Simulation summary

SnGeO4 (P2/c) | DD-PBE0 | theoretical smallest direct gap 4.152 eV
Zr2InSn (P4/mmm) | PET-OMAD-S (machine-learned potential) | volume 21.2 Å³/atom
MoCu3 (Pmmn) | DFT-PBEsol | formation energy 0.33 eV/atom
In2Ga2P3As (R3m), on the lattice of In2Ga2P3Sb | hybrid DFT (HSE06) | theoretical smallest direct gap 0.944 eV
TiPtPd (P4/nmm) | hybrid DFT (HSE06) | formation energy -0.92 eV/atom
B3PAsSb (Cm), +1.6% uniaxial strain along [100] | PET-OMAD-S (machine-learned potential) | volume 14.2 Å³/atom
MgRu2ZnGa2 (P-3m1) | hybrid DFT (HSE06) | elastic constant C33 251.4 GPa | elastic constant C44 28.87 GPa | Poisson's ratio (Hill average) 0.363 | longitudinal speed of sound in a polycrystal 4.981 km/s | transverse speed of sound in a polycrystal 2.311 km/s | elastic Debye temperature 319.3 K
Cd2Si2PSbAs2 (C2), +2% uniaxial strain along [010], other dimensions held | PET-MAD-S 1.6 (machine-learned potential) | lowest optical phonon at the zone centre (negative if imaginary) 50.74 cm⁻¹
Cd2OTe (I-42d), -1.5% biaxial strain in the (001) plane | DFT (r2SCAN) | volume 23.6 Å³/atom
YZrF6 (Fm-3m), on the lattice of ScZrF6 | DFT-PBEsol (remark: without LO-TO splitting) | highest zone-center phonon frequency 657 cm-1
AsSCl (P3m1) | rev-vdW-DF2 | formation energy -0.49 eV/atom
Na2CdSnSeS3 (P1) | r²SCAN+D3(BJ) | mean electronic relative permittivity 4.324 | long-wavelength refractive index (mean over directions) 2.079
Mo4S3SeTe4 (P3m1), -1.6% biaxial strain in the (0001) plane | r²SCAN+rVV10 | lowest optical phonon at the zone centre (negative if imaginary) 15.97 cm⁻¹
Pt2AuZn (Pmm2), on the lattice of Pt2CuZn | rMS-RPBEl | density of states within about 0.2 eV of the Fermi level 0.448 states/eV per atom | mean Fermi velocity 5.791 10⁵ m/s
Cs4RbCuO2Se (P4/mmm) | DFT (r2SCAN) | lowest optical phonon at the zone centre (negative if imaginary) 19.40 cm⁻¹
orthorhombic perovskite KNbO3, -1.6% biaxial strain in the (010) plane | MS-B86bl | energy relative to the unstrained cell 6.686 meV/atom | mean in-plane stress, positive in tension -4.749 GPa